DFT results

formula, case, method, remark, result
a 2-atom Re cluster on α-cristobalite SiO2(101) with 4.9 single silanols per nm², lowest flat-lying form, r²SCAN+rVV10, -, shortest Re-Re distance within the cluster 2.11 Å; shortest distance to a surface O atom 2.24 Å; net Bader charge on the cluster 0.14 e; net Hirshfeld spin moment on the cluster 0.1 μB; adhesion energy against the free cluster frozen in this shape (positive if bound) 1.12 eV
5-atom rhenium cluster supported on clean CoSi₂(111) with Si-Co-Si trilayer termination, lowest in energy among the flat-lying isomers, r²SCAN+rVV10, the flat form isn't level, shortest Re-Re distance within the cluster 2.42 Å; shortest distance to a surface Si atom 2.35 Å; net Bader charge on the cluster -1.33 e; net Hirshfeld spin moment on the cluster 1.1 μB; adhesion energy against the free cluster frozen in this shape (positive if bound) 21.58 eV